{"compound": "interface of Si₀.₅Ge₀.₅ with Si on a (001) Si₀.₇₅Ge₀.₂₅ substrate", "method": "HSE06 + SOC", "band offset CBM(Si) − CBM(Si₀.₅Ge₀.₅) [eV]": -0.338, "band offset VBM(Si₀.₅Ge₀.₅) − VBM(Si) [eV]": 0.397, "calculated bandgap of Si₀.₅Ge₀.₅ [eV]": 0.902, "calculated bandgap of Si [eV]": 0.961, "experimental value": "the interface of Si with Si0.5Ge0.5: conduction band offset = 185 meV (Si0.5Ge0.5's edge is the higher, film, 298 K, strain-symmetrized superlattice, I-V transport), valence band offset = 240 meV (Si0.5Ge0.5's edge is the higher, film, strained, on Si0.75Ge0.25 buffer, error 60 meV, in situ x-ray photoemission)"}
{"compound": "interface of Ge₀.₉₃₇₅Sn₀.₀₆₂₅ with Si₀.₄₃₇₅Ge₀.₅₆₂₅ on a (001) Si₀.₄₃₇₅Ge₀.₅₆₂₅ substrate", "method": "HSE06 + SOC", "band offset CBM(Si₀.₄₃₇₅Ge₀.₅₆₂₅) − CBM(Ge₀.₉₃₇₅Sn₀.₀₆₂₅) [eV]": -0.120, "band offset VBM(Ge₀.₉₃₇₅Sn₀.₀₆₂₅) − VBM(Si₀.₄₃₇₅Ge₀.₅₆₂₅) [eV]": 0.588, "calculated bandgap of Ge₀.₉₃₇₅Sn₀.₀₆₂₅ [eV]": 0.490, "calculated bandgap of Si₀.₄₃₇₅Ge₀.₅₆₂₅ [eV]": 0.958}
{"compound": "interface of β-Al₀.₇₅In₀.₂₅GaO₃ with β-Al₁.₅Ga₀.₅O₃ on a (010) β-Al₁.₂₅Ga₀.₇₅O₃ substrate", "method": "a dielectric-dependent hybrid + SOC", "band offset CBM(β-Al₁.₅Ga₀.₅O₃) − CBM(β-Al₀.₇₅In₀.₂₅GaO₃) [eV]": 1.08, "calculated bandgap of β-Al₀.₇₅In₀.₂₅GaO₃ [eV]": 5.68, "calculated bandgap of β-Al₁.₅Ga₀.₅O₃ [eV]": 7.00}
{"compound": "In0.3125Ga0.6875N/In0.0625Al0.9375N on In0.0625Ga0.9375N(0001)", "method": "HSE06 + SOC", "band offset CBM(In₀.₀₆₂₅Al₀.₉₃₇₅N) − CBM(In₀.₃₁₂₅Ga₀.₆₈₇₅N) [eV]": 1.80, "calculated bandgap of In₀.₃₁₂₅Ga₀.₆₈₇₅N [eV]": 1.96, "calculated bandgap of In₀.₀₆₂₅Al₀.₉₃₇₅N [eV]": 4.59}
{"compound": "interface of GaSb with In₀.₃₁₂₅Al₀.₆₈₇₅As on a (001) In₀.₆₂₅Al₀.₃₇₅As substrate", "method": "HSE06 + SOC", "band offset CBM(In₀.₃₁₂₅Al₀.₆₈₇₅As) − CBM(GaSb) [eV]": -0.142, "band offset VBM(GaSb) − VBM(In₀.₃₁₂₅Al₀.₆₈₇₅As) [eV]": 1.07, "calculated bandgap of GaSb [eV]": 0.688, "calculated bandgap of In₀.₃₁₂₅Al₀.₆₈₇₅As [eV]": 1.62}
{"compound": "interface of In₀.₂₅Ga₀.₇₅As with In₀.₅₆₂₅Al₀.₄₃₇₅P on a (001) In₀.₅₆₂₅Al₀.₄₃₇₅P substrate", "method": "HSE06 + SOC", "band offset CBM(In₀.₅₆₂₅Al₀.₄₃₇₅P) − CBM(In₀.₂₅Ga₀.₇₅As) [eV]": 0.494, "band offset VBM(In₀.₂₅Ga₀.₇₅As) − VBM(In₀.₅₆₂₅Al₀.₄₃₇₅P) [eV]": 0.775, "calculated bandgap of In₀.₂₅Ga₀.₇₅As [eV]": 0.917, "calculated bandgap of In₀.₅₆₂₅Al₀.₄₃₇₅P [eV]": 2.19}
{"compound": "interface of GaP₀.₃₁₂₅Sb₀.₆₈₇₅ with Ge₀.₈₇₅Sn₀.₁₂₅ on a (110) In₀.₃₅Ga₀.₆₅As substrate", "method": "HSE06 + SOC", "remark": "this method failed a lab check: barrier for electrons", "band offset CBM(Ge₀.₈₇₅Sn₀.₁₂₅) − CBM(GaP₀.₃₁₂₅Sb₀.₆₈₇₅) [eV]": -0.585}
{"compound": "In0.125Ga0.875N/In0.25Ga0.75N on In0.25Ga0.75N(0001)", "method": "HSE06 + SOC", "band offset CBM(In₀.₂₅Ga₀.₇₅N) − CBM(In₀.₁₂₅Ga₀.₈₇₅N) [eV]": -0.247, "calculated bandgap of In₀.₁₂₅Ga₀.₈₇₅N [eV]": 2.59, "calculated bandgap of In₀.₂₅Ga₀.₇₅N [eV]": 2.26}
{"compound": "interface of GaAs₀.₁₂₅Sb₀.₈₇₅ with AlAs₀.₂₅Sb₀.₇₅ on a (001) In₀.₄₂₅Ga₀.₅₇₅As substrate", "method": "HSE06 + SOC", "band offset CBM(AlAs₀.₂₅Sb₀.₇₅) − CBM(GaAs₀.₁₂₅Sb₀.₈₇₅) [eV]": -0.0734, "band offset VBM(GaAs₀.₁₂₅Sb₀.₈₇₅) − VBM(AlAs₀.₂₅Sb₀.₇₅) [eV]": 0.581, "calculated bandgap of GaAs₀.₁₂₅Sb₀.₈₇₅ [eV]": 0.674, "calculated bandgap of AlAs₀.₂₅Sb₀.₇₅ [eV]": 1.18}
{"compound": "interface of AlAs with GaAs₀.₃₁₂₅Sb₀.₆₈₇₅ on a (001) In₀.₂₅Ga₀.₇₅As substrate", "method": "HSE06 + SOC", "band offset CBM(GaAs₀.₃₁₂₅Sb₀.₆₈₇₅) − CBM(AlAs) [eV]": 0.156, "band offset VBM(AlAs) − VBM(GaAs₀.₃₁₂₅Sb₀.₆₈₇₅) [eV]": -1.27, "calculated bandgap of AlAs [eV]": 1.84, "calculated bandgap of GaAs₀.₃₁₂₅Sb₀.₆₈₇₅ [eV]": 0.727}
{"compound": "NaSbO3/PbHf0.25Ge0.75O3 on NdGaO3(001)", "method": "a dielectric-dependent hybrid + SOC", "remark": "this method failed a lab check: barrier for electrons", "band offset CBM(PbHf₀.₂₅Ge₀.₇₅O₃) − CBM(NaSbO₃) [eV]": 1.21}
{"compound": "interface of In₀.₃₇₅Al₀.₆₂₅P₀.₉₃₇₅Sb₀.₀₆₂₅ with ZnSe₀.₃₇₅Te₀.₆₂₅ on a (110) In₀.₃₁₂₅Ga₀.₆₈₇₅As substrate", "method": "HSE06 + SOC", "remark": "this method failed a lab check: barrier for electrons", "band offset CBM(ZnSe₀.₃₇₅Te₀.₆₂₅) − CBM(In₀.₃₇₅Al₀.₆₂₅P₀.₉₃₇₅Sb₀.₀₆₂₅) [eV]": 0.259}
{"compound": "interface of In₀.₂₅Ga₀.₇₅As₀.₀₆₂₅Sb₀.₉₃₇₅ with AlAs₀.₂₅Sb₀.₇₅ on a (001) GaSb substrate", "method": "HSE06 + SOC", "band offset CBM(AlAs₀.₂₅Sb₀.₇₅) − CBM(In₀.₂₅Ga₀.₇₅As₀.₀₆₂₅Sb₀.₉₃₇₅) [eV]": 0.442, "band offset VBM(In₀.₂₅Ga₀.₇₅As₀.₀₆₂₅Sb₀.₉₃₇₅) − VBM(AlAs₀.₂₅Sb₀.₇₅) [eV]": 0.593, "calculated bandgap of In₀.₂₅Ga₀.₇₅As₀.₀₆₂₅Sb₀.₉₃₇₅ [eV]": 0.345, "calculated bandgap of AlAs₀.₂₅Sb₀.₇₅ [eV]": 1.38}
{"compound": "interface of In₀.₈₁₂₅Ga₀.₁₈₇₅As₀.₅₆₂₅P₀.₄₃₇₅ with In₀.₉₃₇₅Ga₀.₀₆₂₅P on a (001) InP substrate", "method": "HSE06 + SOC", "band offset CBM(In₀.₉₃₇₅Ga₀.₀₆₂₅P) − CBM(In₀.₈₁₂₅Ga₀.₁₈₇₅As₀.₅₆₂₅P₀.₄₃₇₅) [eV]": 0.208, "band offset VBM(In₀.₈₁₂₅Ga₀.₁₈₇₅As₀.₅₆₂₅P₀.₄₃₇₅) − VBM(In₀.₉₃₇₅Ga₀.₀₆₂₅P) [eV]": 0.277, "calculated bandgap of In₀.₈₁₂₅Ga₀.₁₈₇₅As₀.₅₆₂₅P₀.₄₃₇₅ [eV]": 0.880, "calculated bandgap of In₀.₉₃₇₅Ga₀.₀₆₂₅P [eV]": 1.36}
{"compound": "interface of In₀.₅₆₂₅Ga₀.₄₃₇₅As with In₀.₂₅Al₀.₇₅As on a (001) InP substrate", "method": "HSE06 + SOC", "band offset CBM(In₀.₂₅Al₀.₇₅As) − CBM(In₀.₅₆₂₅Ga₀.₄₃₇₅As) [eV]": 0.817, "band offset VBM(In₀.₅₆₂₅Ga₀.₄₃₇₅As) − VBM(In₀.₂₅Al₀.₇₅As) [eV]": 0.335, "calculated bandgap of In₀.₅₆₂₅Ga₀.₄₃₇₅As [eV]": 0.601, "calculated bandgap of In₀.₂₅Al₀.₇₅As [eV]": 1.75}
{"compound": "interface of Zn₀.₄₃₇₅Cd₀.₅₆₂₅Se with Zn₀.₃₁₂₅Mg₀.₆₈₇₅S₀.₀₆₂₅Se₀.₉₃₇₅ on a (001) Zn₀.₆₂₅Cd₀.₃₇₅Se substrate", "method": "HSE06 + SOC", "band offset CBM(Zn₀.₃₁₂₅Mg₀.₆₈₇₅S₀.₀₆₂₅Se₀.₉₃₇₅) − CBM(Zn₀.₄₃₇₅Cd₀.₅₆₂₅Se) [eV]": 0.770, "band offset VBM(Zn₀.₄₃₇₅Cd₀.₅₆₂₅Se) − VBM(Zn₀.₃₁₂₅Mg₀.₆₈₇₅S₀.₀₆₂₅Se₀.₉₃₇₅) [eV]": 0.620, "calculated bandgap of Zn₀.₄₃₇₅Cd₀.₅₆₂₅Se [eV]": 1.67, "calculated bandgap of Zn₀.₃₁₂₅Mg₀.₆₈₇₅S₀.₀₆₂₅Se₀.₉₃₇₅ [eV]": 3.06}
{"compound": "GaAs0.375Sb0.625/Al0.8125Ga0.1875As0.8125Sb0.1875 on InP(001)", "method": "HSE06 + SOC", "band offset CBM(Al₀.₈₁₂₅Ga₀.₁₈₇₅As₀.₈₁₂₅Sb₀.₁₈₇₅) − CBM(GaAs₀.₃₇₅Sb₀.₆₂₅) [eV]": 0.196, "band offset VBM(GaAs₀.₃₇₅Sb₀.₆₂₅) − VBM(Al₀.₈₁₂₅Ga₀.₁₈₇₅As₀.₈₁₂₅Sb₀.₁₈₇₅) [eV]": 0.689, "calculated bandgap of GaAs₀.₃₇₅Sb₀.₆₂₅ [eV]": 0.648, "calculated bandgap of Al₀.₈₁₂₅Ga₀.₁₈₇₅As₀.₈₁₂₅Sb₀.₁₈₇₅ [eV]": 1.53}
{"compound": "interface of CdS₀.₃₇₅Se₀.₅₆₂₅Te₀.₀₆₂₅ with Hg₀.₂₅Zn₀.₇₅Te on a (001) ZnTe substrate", "method": "HSE06 + SOC", "band offset CBM(Hg₀.₂₅Zn₀.₇₅Te) − CBM(CdS₀.₃₇₅Se₀.₅₆₂₅Te₀.₀₆₂₅) [eV]": 0.831, "band offset VBM(CdS₀.₃₇₅Se₀.₅₆₂₅Te₀.₀₆₂₅) − VBM(Hg₀.₂₅Zn₀.₇₅Te) [eV]": -0.980, "calculated bandgap of CdS₀.₃₇₅Se₀.₅₆₂₅Te₀.₀₆₂₅ [eV]": 1.43, "calculated bandgap of Hg₀.₂₅Zn₀.₇₅Te [eV]": 1.28}
{"compound": "interface of Si₀.₈₄₃₇₅Ge₀.₁₅₆₂₅ with Si₀.₉₆₈₇₅Sn₀.₀₃₁₂₅ on a (110) Si substrate", "method": "HSE06 + SOC", "band offset CBM(Si₀.₉₆₈₇₅Sn₀.₀₃₁₂₅) − CBM(Si₀.₈₄₃₇₅Ge₀.₁₅₆₂₅) [eV]": -0.0683, "band offset VBM(Si₀.₈₄₃₇₅Ge₀.₁₅₆₂₅) − VBM(Si₀.₉₆₈₇₅Sn₀.₀₃₁₂₅) [eV]": 0.0227, "calculated bandgap of Si₀.₈₄₃₇₅Ge₀.₁₅₆₂₅ [eV]": 0.993, "calculated bandgap of Si₀.₉₆₈₇₅Sn₀.₀₃₁₂₅ [eV]": 0.948}
{"compound": "interface of CdTe with Cd₀.₁₂₅Mg₀.₈₇₅Te on a (001) Cd₀.₆₈₇₅Mg₀.₃₁₂₅Te substrate", "method": "HSE06 + SOC", "band offset CBM(Cd₀.₁₂₅Mg₀.₈₇₅Te) − CBM(CdTe) [eV]": 0.811, "band offset VBM(CdTe) − VBM(Cd₀.₁₂₅Mg₀.₈₇₅Te) [eV]": 0.585, "calculated bandgap of CdTe [eV]": 1.26, "calculated bandgap of Cd₀.₁₂₅Mg₀.₈₇₅Te [eV]": 2.66}
{"compound": "interface of In₀.₇₅Al₀.₂₅As with In₀.₅₆₂₅Al₀.₄₃₇₅As₀.₆₈₇₅P₀.₃₁₂₅ on a (001) In₀.₈₇₅Al₀.₁₂₅As substrate", "method": "HSE06 + SOC", "band offset CBM(In₀.₅₆₂₅Al₀.₄₃₇₅As₀.₆₈₇₅P₀.₃₁₂₅) − CBM(In₀.₇₅Al₀.₂₅As) [eV]": 0.369, "band offset VBM(In₀.₇₅Al₀.₂₅As) − VBM(In₀.₅₆₂₅Al₀.₄₃₇₅As₀.₆₈₇₅P₀.₃₁₂₅) [eV]": 0.0773, "calculated bandgap of In₀.₇₅Al₀.₂₅As [eV]": 0.766, "calculated bandgap of In₀.₅₆₂₅Al₀.₄₃₇₅As₀.₆₈₇₅P₀.₃₁₂₅ [eV]": 1.21}
{"compound": "AlP/Al0.5Ga0.5As on GaAs(001)", "method": "HSE06 + SOC", "band offset CBM(Al₀.₅Ga₀.₅As) − CBM(AlP) [eV]": 0.708, "band offset VBM(AlP) − VBM(Al₀.₅Ga₀.₅As) [eV]": -0.638, "calculated bandgap of AlP [eV]": 1.89, "calculated bandgap of Al₀.₅Ga₀.₅As [eV]": 1.96}
{"compound": "interface of In₀.₇₅Al₀.₁₈₇₅Ga₀.₀₆₂₅As with Al₀.₈₇₅Ga₀.₁₂₅As₀.₀₆₂₅Sb₀.₉₃₇₅ on a (001) In₀.₈₇₅Al₀.₁₂₅As substrate", "method": "HSE06 + SOC", "band offset CBM(Al₀.₈₇₅Ga₀.₁₂₅As₀.₀₆₂₅Sb₀.₉₃₇₅) − CBM(In₀.₇₅Al₀.₁₈₇₅Ga₀.₀₆₂₅As) [eV]": 1.05, "band offset VBM(In₀.₇₅Al₀.₁₈₇₅Ga₀.₀₆₂₅As) − VBM(Al₀.₈₇₅Ga₀.₁₂₅As₀.₀₆₂₅Sb₀.₉₃₇₅) [eV]": -0.378, "calculated bandgap of In₀.₇₅Al₀.₁₈₇₅Ga₀.₀₆₂₅As [eV]": 0.651, "calculated bandgap of Al₀.₈₇₅Ga₀.₁₂₅As₀.₀₆₂₅Sb₀.₉₃₇₅ [eV]": 1.32}
{"compound": "interface of Al₀.₁₈₇₅Ga₀.₈₁₂₅As with In₀.₅₆₂₅Al₀.₄₃₇₅As₀.₀₆₂₅P₀.₉₃₇₅ on a (001) GaAs substrate", "method": "HSE06 + SOC", "band offset CBM(In₀.₅₆₂₅Al₀.₄₃₇₅As₀.₀₆₂₅P₀.₉₃₇₅) − CBM(Al₀.₁₈₇₅Ga₀.₈₁₂₅As) [eV]": 0.101, "band offset VBM(Al₀.₁₈₇₅Ga₀.₈₁₂₅As) − VBM(In₀.₅₆₂₅Al₀.₄₃₇₅As₀.₀₆₂₅P₀.₉₃₇₅) [eV]": 0.551, "calculated bandgap of Al₀.₁₈₇₅Ga₀.₈₁₂₅As [eV]": 1.53, "calculated bandgap of In₀.₅₆₂₅Al₀.₄₃₇₅As₀.₀₆₂₅P₀.₉₃₇₅ [eV]": 2.19}
{"compound": "interface of Zn₀.₂₅Cd₀.₇₅Se with Zn₀.₃₁₂₅Cd₀.₁₈₇₅Mg₀.₅Se on a (001) Zn₀.₂₅Cd₀.₇₅Se substrate", "method": "HSE06 + SOC", "band offset CBM(Zn₀.₃₁₂₅Cd₀.₁₈₇₅Mg₀.₅Se) − CBM(Zn₀.₂₅Cd₀.₇₅Se) [eV]": 0.669, "band offset VBM(Zn₀.₂₅Cd₀.₇₅Se) − VBM(Zn₀.₃₁₂₅Cd₀.₁₈₇₅Mg₀.₅Se) [eV]": 0.312, "calculated bandgap of Zn₀.₂₅Cd₀.₇₅Se [eV]": 1.54, "calculated bandgap of Zn₀.₃₁₂₅Cd₀.₁₈₇₅Mg₀.₅Se [eV]": 2.52}
{"compound": "interface of Si with Ge on a (110) Si₀.₉₅Ge₀.₀₅ substrate", "method": "HSE06 + SOC", "band offset CBM(Ge) − CBM(Si) [eV]": 0.188, "band offset VBM(Si) − VBM(Ge) [eV]": -1.07, "calculated bandgap of Si [eV]": 1.11, "calculated bandgap of Ge [eV]": 0.229, "experimental value": "the interface of Ge with Si: valence band offset = 0.17 eV (in size, Ge grown on crystalline Si, Ge likely amorphous, synchrotron photoemission); the interface of Si with Ge: conduction band offset = 0.24 eV (in size, 298 K, n-Ge on p-Si heterojunction, capacitance-voltage)"}
{"compound": "interface of In₀.₃₁₂₅Ga₀.₆₈₇₅As₀.₇₅P₀.₂₅ with Al₀.₄₃₇₅Ga₀.₅₆₂₅As on a (001) GaAs substrate", "method": "HSE06 + SOC", "band offset CBM(Al₀.₄₃₇₅Ga₀.₅₆₂₅As) − CBM(In₀.₃₁₂₅Ga₀.₆₈₇₅As₀.₇₅P₀.₂₅) [eV]": 0.512, "band offset VBM(In₀.₃₁₂₅Ga₀.₆₈₇₅As₀.₇₅P₀.₂₅) − VBM(Al₀.₄₃₇₅Ga₀.₅₆₂₅As) [eV]": 0.242, "calculated bandgap of In₀.₃₁₂₅Ga₀.₆₈₇₅As₀.₇₅P₀.₂₅ [eV]": 1.16, "calculated bandgap of Al₀.₄₃₇₅Ga₀.₅₆₂₅As [eV]": 1.92}
{"compound": "interface of SrGeO₃ with NaSbO₃ on a (001) LaAlO₃ substrate", "method": "a dielectric-dependent hybrid + SOC", "remark": "this method failed a lab check: barrier for electrons", "band offset CBM(NaSbO₃) − CBM(SrGeO₃) [eV]": 0.443}
{"compound": "MgS/Zn0.25Mg0.75S0.6875Te0.3125 on GaAs(001)", "method": "HSE06 + SOC", "band offset CBM(Zn₀.₂₅Mg₀.₇₅S₀.₆₈₇₅Te₀.₃₁₂₅) − CBM(MgS) [eV]": -0.201, "calculated bandgap of MgS [eV]": 4.53, "calculated bandgap of Zn₀.₂₅Mg₀.₇₅S₀.₆₈₇₅Te₀.₃₁₂₅ [eV]": 2.47}
{"compound": "interface of In₀.₉₃₇₅Ga₀.₀₆₂₅As with In₀.₆₈₇₅Al₀.₃₁₂₅As₀.₁₂₅P₀.₈₇₅ on a (001) AlAs₀.₃₇₅Sb₀.₆₂₅ substrate", "method": "HSE06 + SOC", "band offset CBM(In₀.₆₈₇₅Al₀.₃₁₂₅As₀.₁₂₅P₀.₈₇₅) − CBM(In₀.₉₃₇₅Ga₀.₀₆₂₅As) [eV]": 0.813, "band offset VBM(In₀.₉₃₇₅Ga₀.₀₆₂₅As) − VBM(In₀.₆₈₇₅Al₀.₃₁₂₅As₀.₁₂₅P₀.₈₇₅) [eV]": 0.388, "calculated bandgap of In₀.₉₃₇₅Ga₀.₀₆₂₅As [eV]": 0.334, "calculated bandgap of In₀.₆₈₇₅Al₀.₃₁₂₅As₀.₁₂₅P₀.₈₇₅ [eV]": 1.53}
{"compound": "In0.375Ga0.625As0.0625Sb0.9375/AlAs0.25Sb0.75 on In0.125Al0.875Sb(001)", "method": "HSE06 + SOC", "band offset CBM(AlAs₀.₂₅Sb₀.₇₅) − CBM(In₀.₃₇₅Ga₀.₆₂₅As₀.₀₆₂₅Sb₀.₉₃₇₅) [eV]": 0.521, "band offset VBM(In₀.₃₇₅Ga₀.₆₂₅As₀.₀₆₂₅Sb₀.₉₃₇₅) − VBM(AlAs₀.₂₅Sb₀.₇₅) [eV]": 0.452, "calculated bandgap of In₀.₃₇₅Ga₀.₆₂₅As₀.₀₆₂₅Sb₀.₉₃₇₅ [eV]": 0.246, "calculated bandgap of AlAs₀.₂₅Sb₀.₇₅ [eV]": 1.22}
{"compound": "Al0.1875Ga0.8125N/In0.125Ga0.875N on Al0.1875Ga0.8125N(0001)", "method": "HSE06 + SOC", "band offset CBM(In₀.₁₂₅Ga₀.₈₇₅N) − CBM(Al₀.₁₈₇₅Ga₀.₈₁₂₅N) [eV]": -0.576, "calculated bandgap of Al₀.₁₈₇₅Ga₀.₈₁₂₅N [eV]": 3.60, "calculated bandgap of In₀.₁₂₅Ga₀.₈₇₅N [eV]": 2.73}